Calculated properties

Compound & System & Method & Result \\
\hline
Hf0.5Zr0.5O2 in the polar orthorhombic Pca2_1 phase & (111) film, equibiaxial strain -3%, one SQS realization, cell contents Hf16Zr16O64 & r²SCAN+rVV10 & effective coordination number of Hf 6.7; mean bond length of Hf 2.110 Å; effective coordination number of Zr 6.8; mean bond length of Zr 2.123 Å; effective coordination number of O 3.4; mean bond length of O 2.115 Å \\
HfO2 in the polar orthorhombic Pca2_1 phase & epitaxially strained to the (011) plane of the polar phase at +2% biaxial strain, in its own lowest-energy orientation & r²SCAN+rVV10 & effective coordination number of Hf 6.7; mean bond length of Hf 2.141 Å; effective coordination number of O 3.4; mean bond length of O 2.141 Å \\